DFT results

PBEsol run on interstitial C at the Σ7 (321)[-111] symmetric tilt grain boundary in CsCl-type NiAl, GB solute coverage = 1.09 atoms nm⁻² (remark: not checked against measurements) finished: E_seg at the most stable site vs. the same site type in bulk NiAl (negative if bound) = -1.76 eV